compound & symmetry & method & remark & S-wave velocity of the polycrystalline material [km/s] & Debye temperature from elastic wave velocities [K] \\
\hline
triclinic RuPt₅Ag₄Cu₄ & No. 1 & SevenNet-l3i5 (machine-learned potential) & - & 1.725 & 234.4 \\
BaCaY4O8 & F-43m & SevenNet-0 (machine-learned potential) & - & 2.722 & 352.8 \\
orthorhombic Pd₃Pt₂Ag₃ & No. 38 & EAM (force field) & - & 1.854 & 250.8 \\
tetragonal ordered WRu₃Si₀.₅Ge₁.₅ & No. 107 & PET-OMat-S (machine-learned potential) & - & 2.847 & 393.8 \\
monoclinic FeCoPt₆Ni₆ & No. 8 & EAM (force field) & - & 1.948 & 280.4 \\
monoclinic BeTlBr₃ & No. 12 & PBEsol & - & 1.048 & 114.0 \\
tetragonal Mn₂Fe₃Pt₂Ni₃ & No. 99 & PBEsol & not the ground state & 3.024 & 437.6 \\
orthorhombic ordered Hf₀.₂₅Ti₀.₇₅TaSi & No. 38 & PET-OMAD-S (machine-learned potential) & - & 2.199 & 289.2 \\
Co4PtNi4 & I4/mmm & PBEsol & - & 3.201 & 478.7 \\
tetragonal Ba₁₂AlZn₂ & No. 87 & PBEsol & - & 1.372 & 125.6 \\
ZnCdSn2Sb4 & I-4 & WC & - & 1.861 & 192.4 \\
Sn3Ge3N8 & Imm2 & r2SCAN & - & 4.215 & 615.8 \\